DFT results

Task: estimate the r2SCAN meta-GGA result for the (11-20) face of trigonal cesium rubidium platinum carbide (CsRbPtC2) (P3m1, trigonal) (8.2 Å film).
Answer: E_vac − E_CBM 1.4 eV

Q: What does HSE06 hybrid DFT give for the (010) face of monoclinic copper cadmium aluminum sulfide (CuCdAlS3) (Cm, monoclinic) (3.8 Å film)?
A: The E_vac − E_CBM is 3.2 eV.

Q: What does r2SCAN meta-GGA give for the (11-20) face of trigonal thallium cadmium indium bromide (TlCdInBr6) (P312, trigonal) (14.0 Å film)?
A: The E_vac − E_CBM is 4.2 eV.

Task: estimate the DFT-LDA result for the (001) surface of MnGeO3 (C2/c) (5.2 Å film) (remark: not the ground state).
Answer: E_vac − E_CBM 4.2 eV

Q: What does rVV10 give for a 2D slab of rhombohedral CBiO3 (R-3m, rhombohedral) (2 layers)?
A: The E_vac − E_CBM is 3.5 eV.

Q: What does DFT (PBEsol) give for a (100)-oriented tetragonal MgZn2SSe2 surface (I-4m2, tetragonal) (4.0 Å film)?
A: The E_vac − E_CBM is 3.4 eV.

Q: What does r2SCAN meta-GGA give for the (100) surface of FrLiPo (P4/nmm) (7.7 Å film)?
A: The E_vac − E_CBM is 2.2 eV.

Q: What does BLYP give for the (001) face of monoclinic cesium molybdenum oxide (CsMoO3) (P21/m, monoclinic) (14.2 Å film)?
A: The E_vac − E_CBM is 1.7 eV.

Task: estimate the HSE06 hybrid DFT result for a (110)-oriented orthorhombic NiTeO4 surface (Imma, orthorhombic) (6.4 Å film) (remark: not the ground state).
Answer: E_vac − E_CBM 5.3 eV

Task: estimate the HSE06 hybrid DFT result for a (010)-oriented orthorhombic Na3BrI2 surface (Immm, orthorhombic) (9.4 Å film).
Answer: E_vac − E_CBM 1.9 eV

Q: What does HSE06 hybrid DFT give for the (11-20) face of hexagonal cadmium tin sulfide (CdSnS2) (P63mc, hexagonal) (10.2 Å film)?
A: The E_vac − E_CBM is 3.5 eV.

Q: What does r2SCAN meta-GGA give for the (11-20) face of trigonal cadmium mercury sulfide (CdHgS2) (P3m1, trigonal) (8.3 Å film)?
A: The E_vac − E_CBM is 4.3 eV.

Q: What does DFT (PBEsol) give for the (010) face of monoclinic lead tin sulfide (Pb3SnS4) (P21/m, monoclinic) (10.3 Å film)?
A: The E_vac − E_CBM is 3.8 eV.

Task: estimate the vdW-DF3-opt1 result for the (100) face of tetragonal sodium thallium niobium oxide (Na2TlNbO4) (I-42m, tetragonal) (14.7 Å film).
Answer: E_vac − E_CBM 3.7 eV

Q: What does DFT (PBEsol) give for a (110)-oriented monoclinic Pb2Sn4S3Se3 surface (P2/m, monoclinic) (10.8 Å film)?
A: The E_vac − E_CBM is 4.4 eV.

Task: estimate the rev-vdW-DF2 result for the (11-20) surface of CsIBr2 (R-3m) (12.8 Å film).
Answer: E_vac − E_CBM 4.2 eV